First-principles data

Crystal & Symmetry & System & Functional & Remark & Work function Φ [eV] & experimental value \\
\hline
beta-elemental tin & - & (100)-oriented surface, 14.6 Å film & LDA & - & 4.49 & work function 4.4 eV ((100) face) \\
Ga₁₃C₂ & - & thin (0001)-oriented layer, about 12 Å thick, with In for the outermost Ga & revPBE & - & 3.19 & - \\
PdTaNbSe6 & Cm & sheet, 2 layers & rVV10 & - & 5.30 & - \\
trigonal AgCu & No. 156 & (112̄0)-oriented surface, 4.1 Å film & r2SCAN & doubtful & 4.29 & - \\
WP2 & C2/m & (100) surface, 3.7 Å film & PBE & - & 4.82 & - \\
In2SbBi & - & Si substituting for Bi (site 2 of 3) in a sheet, 1 in 6 & r2SCAN & doubtful & 4.87 & - \\
orthorhombic PdNiGeSi & No. 25 & (110)-oriented surface, 7.1 Å film & r2SCAN & - & 4.79 & - \\
hexagonal ThCu₂ & No. 191 & (101̄1)-oriented surface, 10.1 Å film & optB86b-vdW & - & 3.40 & - \\
orthorhombic elemental gallium & No. 64 & (100)-oriented surface, 4.5 Å film & PBEsol & - & 4.36 & Ga (Cmce): work function 4.35 eV (polycrystal, 273 K, photoemission) \\
CuAl5 & - & (001) film, about 13 Å thick ({111} on the underlying cubic axes), with Ga for the outermost Al & LDA & - & 4.47 & - \\
trigonal Pt₃Se₄Te₂ & No. 156 & atomically thin sheet, 1 layer & PBE+D3(BJ) & doubtful & 5.10 & - \\
hexagonal PdCo₂ & No. 194 & (101̄0)-oriented surface, 10.9 Å film & PBE & - & 4.38 & - \\
tetragonal CsMn₂P₂ & No. 139 & (101)-oriented surface, 3.6 Å film & revPBE & - & 3.53 & - \\
Pb3Si5 & R3m & (11-20) surface, 6.4 Å film & PBE & - & 4.28 & - \\
alpha-titanium & - & (112̄0)-oriented surface, 8.7 Å film & LDA & - & 2.75 & Ti (P63/mmc): work function 4.1 eV (polycrystal, preferred literature value) \\
hcp Rh & P63/mmc & (10-11) surface, 4.2 Å film & PBE & - & 5.01 & Rh (Fm-3m): work function 4.6 eV (photoelectric) \\
Ni3S2 & R32 & (0001) surface, 7.0 Å film & PBEsol & - & 5.34 & - \\
orthorhombic W₂Si₃Ge & No. 38 & (010)-oriented surface, 6.9 Å film & r2SCAN & - & 4.33 & - \\
PdAs2 & C2/c & (001) surface, 10.6 Å film & HSE06 & - & 4.93 & - \\
trigonal WMoC & No. 156 & (112̄0)-oriented surface, 7.6 Å film & WC & - & 3.96 & - \\
LaSbTe & P4/nmm & (100) surface, 10.9 Å film & PBEsol & - & 4.37 & - \\
monoclinic TaNbP₂ & No. 7 & (010)-oriented surface, 4.7 Å film & r2SCAN & - & 4.60 & - \\
orthorhombic GeSi₄C & No. 44 & (010)-oriented surface, 7.3 Å film & r2SCAN & - & 4.85 & - \\
tetragonal LaNi₂Ge₂ & No. 139 & (100)-oriented surface, 8.3 Å film & PBEsol & - & 3.96 & - \\
tetragonal CoCu₂ & No. 139 & (001)-oriented surface, 22.0 Å film & PBEsol & - & 4.71 & - \\
rhombohedral iron sesquioxide & No. 167 & (0001)-oriented surface, 4.4 Å film & PBE & doubtful & 3.67 & Fe2O3 (α, R-3c): work function 5.4 eV (single crystal, (0001) face, polished and annealed) \\
pyrite-type NiS2 & Pa-3 & (001) surface, 5.5 Å film & PBEsol & - & 5.08 & - \\
Cr3Si & Fm-3m & (110) surface, 6.0 Å film & PBEsol & doubtful & 4.75 & Cr3Si (phase not stated): work function 3.23 eV (1400 K, thermionic emission) \\
Hf₃TaS₃Se₅ & - & Cl_S defect (site 3 of 3) in a sheet, 16.7% Cl & PBE & - & 4.85 & - \\
Mg3Zn2O5 & C2/m & (100) surface, 4.3 Å film & PBEsol & - & 5.23 & - \\
monoclinic InPb & No. 12 & (010)-oriented surface, 3.4 Å film & PBEsol & - & 3.95 & - \\
monoclinic Ni₂Al₅ & No. 12 & (100)-oriented surface, 8.9 Å film & r2SCAN+rVV10 & - & 4.11 & - \\